First-principles data

## PbCdSe2 (#160)
GLLB-SC results
calculated smallest direct gap: 2.297 eV

## ZrSn2Te6 (#148)
HSE06+D3(BJ) results
average DOS within approximately ±0.2 eV of the Fermi level: 0.480 states/eV per atom
VRH shear modulus G: 6.51 GPa
E_Hill: 18.59 GPa
C11: 70.87 GPa
C12: 34.23 GPa
C13: 32.29 GPa

## In2GaAl3Se3S3 (P31m)
r2SCAN+D3(BJ) results
formation enthalpy: -0.82 eV/atom

## Ta3RuVN5 (#156)
r²SCAN results
mass density: 12.30 g/cm3
⟨dNN⟩: 2.144 Å
a-axis length: 2.907 Å
unit-cell edge length c: 14.11 Å
mean Ru-site bond distance (CN = 6): 2.316 Å

## Ti7Ge (#200)
MACE-MPA-0 (machine-learned potential) results
formation enthalpy: -0.16 eV/atom

## Ag4Br2I3Cl3 (#8)
r2SCAN+D3(BJ) results
atomic volume: 28.6 Å3/atom

## TiPt5P (#123)
GGA-PBEsol results
lowest q = 0 optical phonon frequency ν_opt (minus sign if imaginary): 72.25 1/cm

## NaCu4P3 (R-3m)
DFT-LDA results
atomic volume: 15.2 Å3/atom

## Hf2Co4AgAu (I4/mmm)
LDA+SOC results
average DOS within approximately ±0.4 eV of the Fermi level: 0.914 states/eV per atom
maximum atom-resolved spin moment: 0.478 Bohr magnetons
largest absolute orbital contribution to an atom's magnetic moment: 0.034 Bohr magnetons

## Mo2IrSi3 (#123), +2% biaxial strain in the (110) plane
HSE03 results
average DOS within approximately ±0.2 eV of the Fermi level: 0.545 states/eV per atom
E_strain: 9.210 meV atom⁻¹
⟨σ∥⟩ (tension positive): 5.240 GPa

## Au (#225), -3% biaxial strain in the (111) plane
r2SCAN+rVV10 results
ab-plane ρ × λ: 8.218 10⁻¹⁶ Ω m²
ρ0λ along c: 8.629 10⁻¹⁶ Ω m²
⟨σ∥⟩ (tension positive): -6.926 GPa

## PbCO2Cl (#12)
GGA-PBEsol results
remark: without LO-TO splitting
maximum zone-center phonon frequency (no LO-TO splitting): 1626 1/cm